r2SCAN+rVV10 run on clean W(110), reaction Ti(NMe2)4 → C8H23N4Ti* + H* (by C-H scission; Ti(NMe2)4 = tetrakis(dimethylamido)titanium), supercell area of 1.13 nm² finished: atoms-in-molecules (AIM) charge of the reacting W atom at the transition state = 0.18 e, atoms-in-molecules (AIM) charge of the reacting C atom at the transition state = 0.16 e, atoms-in-molecules (AIM) charge of the reacting H atom at the transition state = -0.15 e